{"formula": "VWN2", "sg": "Pmn21", "xc": "DFT (r2SCAN)", "density of states within about 0.2 eV of the Fermi level [states/eV per atom]": 0.683}
{"formula": "Rb2PbClF6", "sg": "Fm-3m", "case": "on the lattice of Cs2PbClF6", "xc": "TPSS", "density of states within about 0.2 eV of the Fermi level [states/eV per atom]": 0.930}
{"formula": "TaMnB2", "sg": "Amm2", "case": "+1.5% biaxial strain in the (010) plane", "xc": "PW91", "density of states within about 0.2 eV of the Fermi level [states/eV per atom]": 0.565, "mean Fermi velocity [10⁵ m/s]": 2.965}
{"formula": "HfNbSe4", "case": "isolated sheet", "xc": "DFT (r2SCAN)", "density of states within about 0.2 eV of the Fermi level [states/eV per atom]": 0.370}
{"formula": "SnSi4CGe4", "sg": "R3m", "xc": "DFT (PBEsol)", "density of states within about 0.2 eV of the Fermi level [states/eV per atom]": 0.093}
{"formula": "Cu7Zn", "sg": "P2/m", "case": "-2% uniaxial strain along [100]", "xc": "DFT (r2SCAN)", "density of states within about 0.2 eV of the Fermi level [states/eV per atom]": 0.308}
{"formula": "LaRh3Ga2", "sg": "P6/mmm", "case": "+1% biaxial strain in the (0001) plane", "xc": "DFT (PBEsol)", "remark": "doubtful: the k-mesh, or the interpolation on it, may be too coarse", "density of states within about 0.2 eV of the Fermi level [states/eV per atom]": 0.571}
{"formula": "Hf2Zr3N5", "sg": "I4/mmm", "case": "on the lattice of Hf2Ti3N5", "xc": "DFT (PBEsol)", "remark": "doubtful", "density of states within about 0.2 eV of the Fermi level [states/eV per atom]": 0.271}
{"formula": "NbTaC2", "sg": "P4/mmm", "xc": "AM05", "density of states within about 0.2 eV of the Fermi level [states/eV per atom]": 0.326, "mean Fermi velocity [10⁵ m/s]": 8.747, "shear modulus (Hill average) [GPa]": 212.7, "Young's modulus (Hill average) [GPa]": 527.5, "elastic constant C11 [GPa]": 600.8, "elastic constant C12 [GPa]": 258.1}
{"formula": "fluorite-type cobalt disilicide", "sg": "Fm-3m", "lab value": "Young's modulus = 160 GPa, C11 = 225 GPa (single crystal, 298 K, ultrasonic), C12 = 138 GPa (single crystal, 298 K, ultrasonic)", "xc": "DFT (PBE)", "density of states within about 0.2 eV of the Fermi level [states/eV per atom]": 0.353, "mean Fermi velocity [10⁵ m/s]": 7.324, "shear modulus (Hill average) [GPa]": 64.77, "Young's modulus (Hill average) [GPa]": 173.0, "elastic constant C11 [GPa]": 233.2, "elastic constant C12 [GPa]": 145.6}
{"formula": "Ni2GeSi", "sg": "Pmc21", "case": "on the lattice of Pt2GeSi", "xc": "DFT (PBE)", "density of states within about 0.2 eV of the Fermi level [states/eV per atom]": 0.409}
{"formula": "TiAgAl2", "sg": "P3m1", "xc": "DFT (r2SCAN)", "density of states within about 0.2 eV of the Fermi level [states/eV per atom]": 0.903}